First-principles data

Task: estimate the hybrid DFT (HSE06) result for PbO (space group Imma, #74).
Answer: formation energy -1.0 eV/atom
In the lab, PbO (phase not stated) shows a formation enthalpy of -217.86 kJ/mol (298 K).

Q: What does DFT (r2SCAN) give for LiCsB2C14 (space group P2/m, #10)?
A: The formation energy is -0.1 eV/atom.

Q: What does r2SCAN+U+rVV10 give for CuSr2O2I2 (space group I4/mmm, #139)?
A: The volume per atom is 23 Å3/atom.

Q: What does DFT (r2SCAN) give for W2Cu3O8 (space group P-1, #2)?
A: The calculated Eg is 0.1 eV.

Q: What does the study of a defect (r2SCAN, against HSE06's band edges) give for the H interstitial in Be2Zn2MgTe5 (space group P-4m2, #115)?
A: The defect formation energy at mid-gap under the most favorable growth conditions is 1.56 eV.

Q: What does hybrid DFT (HSE06) give for HgMo2Te4 (space group P-3m1)?
A: The calculated direct band gap is 1.44 eV and the calculated band gap in the presence of spin-orbit coupling is 1.20 eV.

Q: What does DFT (r2SCAN) give for Sn3Mg2O8 (space group P4332, #212)?
A: The formation energy is -2.2 eV/atom.

Task: estimate the DFT (r2SCAN) result for ZnSr2AsN (space group P4/mmm, #123).
Answer: formation energy -0.8 eV/atom

Task: estimate the DFT (r2SCAN) result for the (012) surface of W2NiRhB2 (space group Pmn21) (no spin).
Answer: surface energy 3.1 J/m2

Q: What does r2SCAN+rVV10 give for (H3O)6Sn2SbCl18·24H2O (space group P-1, #2)?
A: The mass density is 1.98 g cm⁻³, the energy above the convex hull of competing phases is 0 meV atom⁻¹ and the energy of cohesion is 3.41 eV/atom.

Task: estimate the r2SCAN+rVV10 result for Cd2SiTe4 (space group I-4, #82).
Answer: mass density 5.59 g cm⁻³, energy above the convex hull of competing phases 2 meV atom⁻¹ and energy of cohesion 2.81 eV/atom

Q: What does DFT (r2SCAN) give for ordered Ni3Ge0.5Si0.5 (space group P4/mmm, #123)?
A: The modulus of elasticity in shear is 105 GPa and the Young modulus is 273 GPa.